The etch step (*O)2SiF2 + HF(g) + NH3(g) → (*O)SiF3 + *OH + NH3(g) (HF breaking the Si-O back bond, with NH3 as the proton's relay) on amorphous SiO2 with 4.1 OH per nm² (at a site where one Si atom starts bonded to F at 1.58, F at 1.58, O at 1.59, O at 1.61 Å, 1.45 nm² cell) was studied in ωB97M-V//r2SCAN+rVV10 (remark: not checked against measurements; one patch of a glass that a learned potential made; one site of one small amorphous model; the reference surface relaxed to a lower form; the surface is metastable, as it has a lower form), where its reaction energy (from the separated reactants to the separated products) equals -0.27 eV and its reaction energy (from the separated reactants to the separated products, at the best site found) equals -0.48 eV.
The Al-Si pair (Al$_{\mathrm{Hf}}$–Si$_{\mathrm{Hf}}$) in polar orthorhombic hafnia in Pca2$_{1}$, no. 29 (charge 0, spin 1/2, about C1 symmetry, nucleus: Si with 4 O at 1.64 to 1.67 Å, part of the defect, 2.82 Å from the atom with the most spin) was studied in HSE06 (remark: a lower, rearranged state exists; the electron may be partly the host's own; the isotropic part lacks core polarization), where its principal ²⁹Si hyperfine value (smallest in size) equals 2.47 MHz, its principal ²⁹Si hyperfine value (middle in size) equals 3.34 MHz and its principal ²⁹Si hyperfine value (largest in size) equals 3.66 MHz.